DFT results

Q: What does GGA-PBEsol give for lithium hydroselenide (space group R3m, #160)?
A: The calculated band gap is 2.1 eV.